DFT results

[r²SCAN] monoclinic Na4Cd2Si3O10 (C2/c): clamped-ion dielectric permittivity ε(∞) = 2.71, phonon contribution to the static permittivity = 3.62, index of refraction (n) = 1.65, optical birefringence = 0.024, below-gap reflectance = 0.060, electronic contribution to the polarizability = 21.8 Å³ per formula unit
[HSE06] tavorite-type lithium cobalt fluorosulfate: clamped-ion dielectric permittivity ε(∞) = 2.55, index of refraction (n) = 1.60, optical birefringence = 0.039, below-gap reflectance = 0.053, electronic contribution to the polarizability = 7.20 Å³ per formula unit
[HSE06+SOC] rhombohedral dithallium oxide (Tl2O) (R-3m): undoped electrical conductivity over relaxation time at 600 K = 0.0050 ×10¹⁸ per Ω m s, undoped electrical conductivity over relaxation time at 900 K = 0.15 ×10¹⁸ per Ω m s
[r²SCAN] hexagonal Al5C3N (P63/mmc): Al root mean square displacement (1D RMSD) at 0 K = 0.046 Å, C root mean square displacement (1D RMSD) at 0 K = 0.051 Å, N root mean square displacement (1D RMSD) at 0 K = 0.048 Å